First-principles data

| Formula | Symmetry | System | Functional | Remark | Result |
|---|---|---|---|---|---|
| alpha-quartz SiO2 | #154 | V(O)-C(Si) complex, spin-polarized, total moment 0 μB at charge state 0 and 1 μB at charge state -1, not the lowest-energy structure but a metastable one at charge state -1 | DD-r2SCAN + one-dimensional multiphonon theory with HSE06 coupling | from an extrapolated curve; such values missed their lab check badly, and real capture can be far faster | direct multiphonon capture cross-section at 300 K (electron capture at charge 0) 1.1e-14 cm² |
| clean m-HfO2(-111) | - | surface Hf atom (bonded to 5 O, and to O of the adsorbate; 1.0 Å below the adsorbate-free surface's top heavy atom) beside intact adsorbed acetone, surface coverage 0.76 nm⁻² | HSE06 ΔSCF on r2SCAN+rVV10 geometries | its lab check passed, but had no case like this; its calibration, in a metal, may not carry over; a bond of the surface opens; less sure for a transition metal in a compound | core-level Hf 4f7/2 binding energy (from the vacuum level of the adsorbate-free surface, calibrated to one measured line) 21.27 eV |